According to r2SCAN, an O vacancy near the interface of SiO2 on the polar faces of GaN (1.1 Å into the amorphous SiO2 from interface 2, the N face, (000-1), of GaN against SiO2, total charge 0, reaction: Si-Si + H2O → Si-OH + H-Si) (remark: one path at one site in one model; an end point may not be fully relaxed; not checked against measurements) has an IS energy referenced to the separated reactants, neutral site and gas-phase H2O of -0.36 eV and an apparent activation energy relative to the separated neutral site and gas-phase H2O of 1.64 eV.
According to HSE06, an O vacancy near the interface of HfO2/SiO2 on Si(001) (model 2) (0.5 Å into the amorphous SiO2 from interface 1, the upper (001) face of Si against SiO2, total charge 0, reaction: Si-Si + H2O → Si-OH + H-Si) (remark: one path at one site in one model; the bonds that change differ from those named; not checked against measurements) has an IS energy referenced to the separated reactants, neutral site and gas-phase H2O of -0.23 eV, an apparent activation energy relative to the separated neutral site and gas-phase H2O of 2.34 eV and an energy change from the isolated neutral site and gaseous H2O to the final state of -0.06 eV.
According to HISS, V_O close to the interface in SiO2/Si(001) model 3 (0.9 Å into the Si from interface 1, total charge 0, reaction: Si-Si + H2O → Si-OH + H-Si) (remark: one path at one site in one model; the bonds that change differ from those named; the reactants have a lower arrangement; not checked against measurements) has an IS energy referenced to the separated reactants, neutral site and gas-phase H2O of 0.10 eV.
At the HSE06 level, an O vacancy near the interface of amorphous Al2O3 on amorphous SiO2 (0.9 Å into the amorphous SiO2 from interface 1, total charge 0, reaction: Si-Si + H2O → Si-OH + H-Si) (remark: one path at one site in one model; an end point may not be fully relaxed; not checked against measurements) shows an IS energy referenced to the separated reactants, neutral site and gas-phase H2O of -0.11 eV.